initially bare SrO-terminated tetragonal SrTiO$_3$(001) surface with 2 Br in place of each of 5.0 O per nm², reaction O(surface) + Br2(g) → 2 Br(surface) + 1/2 O2(g), 1.21 nm² cell by rev-vdW-DF2//r2SCAN+rVV10 (remark: not checked against measurements; a rebuilt layer, which a real surface needn't reach) -> integral reaction energy at this coverage, averaged from zero coverage -0.72 eV
Rh(100) slab, initially bare, with N surface coverage of 7.0 atoms per square nanometre, reaction N(g) → N(surface), 1.15 nm² cell by rev-vdW-DF2//r2SCAN+rVV10 (remark: r2SCAN+rVV10 missed its lab check; r2SCAN+rVV10's magnetism here may be an artefact) -> integral reaction energy at this coverage, averaged from zero coverage -5.70 eV